Computed values

## chlorine-terminated Ge(001)-2×1 surface, reaction GeCl2(g) + Cl* → GeCl3* (insertion in a surface bond) at a surface Sn atom next to Ge, 2.56 nm² slab cell
r2SCAN+rVV10 results
length of the new Ge-Sn bond in the product: 2.63 Å
length of the new Ge-Cl bond in the product: 2.15 Å